First-principles data

tetragonal Sr$_{2}$ScO$_{3}$F (P4/nmm)
functional: r2SCAN
formation energy from the elements: -3.6 eV atom⁻¹

Zn19Ge(CN2)20 (P1)
functional: r2SCAN
magnetic moment per atom: 0.0 Bohr magnetons per atom

monoclinic AgMg$_{2}$InS$_{4}$ (Cm)
functional: r2SCAN
calculated band gap: 1.1 eV

monoclinic Sb$_{2}$AsS$_{2}$ (C2/m), (20$\bar{1}$)-oriented surface
functional: r²SCAN+D4
surface energy per unit area: 0.2 J/m²

tetragonal TlInTeO$_{6}$ (P$\bar{4}$2$_{1}$m), (100)-oriented surface
functional: r²SCAN+rVV10
surface energy per unit area: 1.3 J/m²

ZnInGaSnN4 (P-421m)
functional: r2SCAN
shear modulus of elasticity: 72 GPa
elastic modulus: 188 GPa

tetragonal Nb$_{4}$CuGe$_{3}$ (I4/mcm)
functional: r2SCAN
magnetic moment per atom: 0.0 Bohr magnetons per atom

hexagonal Ni$_{8}$In$_{4}$TaTe$_{8}$ (P6$_{3}$/mmc), (10$\bar{1}$2)-oriented surface, spin-paired calculation
functional: r²SCAN+rVV10
work function Φ: 4.6 eV